First-principles data

c-In2O3, pair made of a Zr atom occupying an In lattice site and the In vacancy (Zr_In–V_In), charge -1, spin 1/2, on the In site with 6 O at a mean 2.18 Å and the In site with 6 O at a mean 2.19 Å, about C1 symmetry, nucleus: In with 6 O at 2.06 to 2.30 Å, 2.3 Å from the atom with the most spin / r²SCAN on HSE06 geometries (remark: this charge is never the stable one) / e²Qq/h of ¹¹⁵In 109 MHz / spin density integrated over the atom's Voronoi cell -0.006 electrons